At the vdW-DF2 level, a Cd$_{In}$ center (site 2 of 3) in ordered In$_{0.375}$Ga$_{0.25}$Al$_{0.375}$P (Cm, #8) (site fraction 1/6) shows a calculated max. energy gap near E$_F$ of 1.292 eV and a calculated energy gap between occupied and unoccupied states of 0.000 eV.
At the DFT-r2SCAN level, a neutral Cs interstitial in CsFeMo2O8 (P-3) (36-atom cell) (remark: not the ground state) shows a calculated max. energy gap near E$_F$ of 1.935 eV and a calculated energy gap between occupied and unoccupied states of 0.000 eV.